Calculated properties

1. non-crystalline InGaZnO₄, O atom (bonded to 2 Ga and 1 Zn; 3.70 Å from the defect) at interstitial H (charge +1; as a hydroxyl; nearest metals In at 2.4 Å, Zn at 2.5 Å, Zn at 2.6 Å, In at 2.6 Å and Ga at 2.7 Å): HSE06 on r2SCAN geometries (remark: such values missed their lab check; a learned potential made the glass) ¹⁷O C_Q 4.30 MHz